{"compound": "reaction AlH3(N(CH3)3)* → AlH3* + N(CH3)3* on Al/Ni-terminated NiAl(110) precovered with 1.2 iPr-dad per nm²", "system": "1.64 nm² cell, iPr-dad: 1,4-diisopropyl-1,4-diazabutadiene", "method": "r2SCAN+rVV10//rev-vdW-DF2", "remark": "the same calculation in rev-vdW-DF2 missed its lab check on clean surfaces' barriers; the barrier may be too high, as the path starts above the reactants' lowest state", "intrinsic activation energy of the surface step, from the adsorbed reactant [eV]": 0.98, "transition-state energy referenced to the vapour-phase reactant [eV]": -1.27}
{"compound": "the reaction AlCpI2* → AlCpI* + I* on Al/Cu-terminated η2-CuAl(001) (axes b < c < a)", "method": "harmonic transition-state theory on r2SCAN+rVV10//rev-vdW-DF2", "remark": "the same calculation in rev-vdW-DF2 missed its lab check on barriers; an adsorbate has partly split; the barrier may be too low, as DFT didn't follow the whole path", "300 °C reverse rate constant per site at unit coverages, log10(k/s⁻¹)": 12.3}
{"compound": "near-interfacial V_O in an amorphous La2O3/HfO2 bilayer, both layers amorphous", "system": "5.4 Å into the amorphous HfO2 from interface 1, total charge +1, reaction: H in the O vacancy → the vacancy + H on a nearby anion", "method": "r²SCAN", "remark": "one path at one site in one model; a higher saddle may be missing; not checked against measurements", "ΔE‡ (forward) [eV]": 3.45, "activation energy of the reverse reaction [eV]": 0.68}
{"compound": "m-hafnium(IV) oxide", "system": "Lu–Sc complex (Lu_Hf–Sc_Hf), charge -1, spin 1/2, about C1 symmetry, nucleus: Hf with 7 O at 2.03 to 2.27 Å, 3.87 Å from the atom with the most spin", "method": "PBEsol on HSE06 geometries", "remark": "this charge is never the stable one; the isotropic part lacks core polarization", "Hf-177 isotropic HFCC [MHz]": -3.62, "axial part (A∥ − A_iso)/2 of the ¹⁷⁷Hf hyperfine tensor [MHz]": 0.00}
{"compound": "elementary step HCOOH* → CHOH* + O* on F-covered Mo(321) with 10.8 preadsorbed F atoms per nm²", "system": "1.11 nm² surface supercell", "method": "r2SCAN+rVV10//rev-vdW-DF2", "remark": "the same calculation in rev-vdW-DF2 missed its lab check on clean surfaces' barriers; any barrier to entering the layer is left out", "transition-state energy referenced to the vapour-phase reactant [eV]": -0.51}
{"compound": "one Re adatom on unsupported monolayer graphene bearing a divacancy in the 555-777 configuration", "method": "rev-vdW-DF2 on r2SCAN+rVV10 geometries", "remark": "the same calculation in r2SCAN+rVV10 missed its lab check", "−ΔE_ads at the most stable site, relative to the free atom [eV]": 2.15, "energy at the penetration transition state, referenced to the free atom [eV]": -0.26, "ΔE_min (ref. adatom on pristine sheet) [eV]": -2.10, "energy change from an adatom on the pristine sheet to the transition state for crossing the sheet [eV]": -0.21}
{"compound": "reaction Ni(CH2CHCH2)(Cp)* → Ni(CH2CHCH2)* + (Cp)* on Ni/Si-terminated NiSi(111) precovered with 5.2 Cl per nm²", "system": "1.16 nm² surface supercell", "method": "rev-vdW-DF2", "remark": "this method missed its lab check on clean surfaces' barriers; the saddle has no imaginary mode on a rigid slab; the layer rearranges into a higher form than its reference, and a lower one may exist; the search may have missed a lower arrangement of the layer; the clean surface was searched harder than the layer; DFT didn't follow the whole path; it binds differently on the clean surface; the clean surface's value is doubtful", "ΔΔE_TS (covered − clean, each vs. gas phase) [eV]": 1.52}
{"compound": "bare Ge(100) in the p(2×2) buckled-dimer reconstruction", "system": "O atom (bonded to C, and to Ge of the surface) of intact adsorbed EtCOOH, surface coverage 0.78 nm⁻²", "method": "r2SCAN+rVV10", "O–C bond length [angstrom]": 1.24, "length of the O-Ge bond to the substrate [angstrom]": 2.04, "perpendicular height above the outermost heavy atom of the adsorbate-free substrate [angstrom]": 1.1}